Pb₂CaPSb in P3m1, #156 was studied in PBE, where its elastic constant C33 equals 31.54 GPa and its elastic constant C44 equals 5.82 GPa.